Simulation summary

Sr2CdO3 [I4/mmm] by r2SCAN -> shear modulus (VRH average) 57.13 GPa, isotropic Young's modulus in the Voigt–Reuss–Hill (VRH) scheme 144.2 GPa, second-order elastic constant C$_{11}$ 168.9 GPa, second-order elastic constant C$_{12}$ 67.74 GPa, second-order elastic constant C$_{13}$ 59.68 GPa
orthorhombic La$_{2}$OsFeSi$_{4}$ [Amm2, No. 38] by PET-OMat-S (machine-learned potential) -> shear modulus (VRH average) 70.62 GPa, isotropic Young's modulus in the Voigt–Reuss–Hill (VRH) scheme 174.1 GPa, VRH Poisson's ratio 0.233, longitudinal wave velocity of the polycrystalline aggregate 5.359 km/s, speed of sound (shear waves, polycrystal) 3.163 km/s, Debye temperature Θ$_{D}$ from the average sound velocity 393.0 K
cubic V$_{3}$InN [Pm-3m, No. 221] by PET-OMAD-S (machine-learned potential) -> shear modulus (VRH average) 78.81 GPa, isotropic Young's modulus in the Voigt–Reuss–Hill (VRH) scheme 207.9 GPa, second-order elastic constant C$_{11}$ 320.3 GPa, second-order elastic constant C$_{12}$ 127.3 GPa, second-order elastic constant C$_{44}$ 68.83 GPa, VRH Poisson's ratio 0.319
hexagonal ScTiCu [P-62m, No. 189] by PET-OMat-S (machine-learned potential) -> shear modulus (VRH average) 33.70 GPa, isotropic Young's modulus in the Voigt–Reuss–Hill (VRH) scheme 90.10 GPa, second-order elastic constant C$_{11}$ 125.7 GPa, second-order elastic constant C$_{12}$ 86.24 GPa, second-order elastic constant C$_{13}$ 65.43 GPa, second-order elastic constant C$_{33}$ 142.2 GPa
pyrite-type lead dioxide by PBEsol -> shear modulus (VRH average) 59.63 GPa, isotropic Young's modulus in the Voigt–Reuss–Hill (VRH) scheme 158.1 GPa, second-order elastic constant C$_{11}$ 216.4 GPa, second-order elastic constant C$_{12}$ 118.2 GPa, second-order elastic constant C$_{44}$ 67.92 GPa, VRH Poisson's ratio 0.326
orthorhombic ScMoN$_{2}$ [Pmm2, No. 25] by PET-MAD-S 1.6 (machine-learned potential) -> shear modulus (VRH average) 166.0 GPa, isotropic Young's modulus in the Voigt–Reuss–Hill (VRH) scheme 404.4 GPa, VRH Poisson's ratio 0.218, longitudinal wave velocity of the polycrystalline aggregate 8.348 km/s, speed of sound (shear waves, polycrystal) 5.011 km/s, Debye temperature Θ$_{D}$ from the average sound velocity 751.0 K
ZrAu3S4 [P-43m] by PET-OMat-S (machine-learned potential) -> shear modulus (VRH average) 16.61 GPa, isotropic Young's modulus in the Voigt–Reuss–Hill (VRH) scheme 42.62 GPa, second-order elastic constant C$_{11}$ 65.55 GPa, second-order elastic constant C$_{12}$ 16.37 GPa, second-order elastic constant C$_{44}$ 12.71 GPa, VRH Poisson's ratio 0.283
FeNi9Pd2 [P4/mmm] by PET-OMat-S (machine-learned potential) -> shear modulus (VRH average) 84.35 GPa, isotropic Young's modulus in the Voigt–Reuss–Hill (VRH) scheme 220.1 GPa, second-order elastic constant C$_{11}$ 256.0 GPa, second-order elastic constant C$_{12}$ 154.8 GPa, second-order elastic constant C$_{13}$ 152.7 GPa, second-order elastic constant C$_{33}$ 261.1 GPa
monoclinic selenium (Se) [P2$_{1}$, No. 4] by rev-vdW-DF2 -> shear modulus (VRH average) 11.00 GPa, isotropic Young's modulus in the Voigt–Reuss–Hill (VRH) scheme 26.41 GPa, VRH Poisson's ratio 0.201; vs experimental value: Se (amorphous): Young's modulus = 10.3 GPa (293 K), Poisson's ratio = 0.33; Se (hexagonal, P3121): shear modulus = 9.2 GPa (300 K, Voigt-Reuss-Hill average of measured single-crystal constants)
monoclinic TcPdO$_{4}$ [P2$_{1}$/c, No. 14] by SevenNet-l3i5 (machine-learned potential) -> shear modulus (VRH average) 61.65 GPa, isotropic Young's modulus in the Voigt–Reuss–Hill (VRH) scheme 168.6 GPa, VRH Poisson's ratio 0.367, longitudinal wave velocity of the polycrystalline aggregate 6.707 km/s, speed of sound (shear waves, polycrystal) 3.074 km/s, Debye temperature Θ$_{D}$ from the average sound velocity 458.5 K
cubic AgTlGeF$_{6}$ [F-43m, No. 216] by PBEsol -> shear modulus (VRH average) 7.64 GPa, isotropic Young's modulus in the Voigt–Reuss–Hill (VRH) scheme 21.74 GPa, second-order elastic constant C$_{11}$ 69.27 GPa, second-order elastic constant C$_{12}$ 35.60 GPa, second-order elastic constant C$_{44}$ 4.21 GPa
cubic BaSiBr$_{6}$ [Fm-3m, No. 225] by PBEsol -> shear modulus (VRH average) 5.34 GPa, isotropic Young's modulus in the Voigt–Reuss–Hill (VRH) scheme 14.69 GPa, second-order elastic constant C$_{11}$ 49.84 GPa, second-order elastic constant C$_{12}$ 4.39 GPa, second-order elastic constant C$_{44}$ 0.72 GPa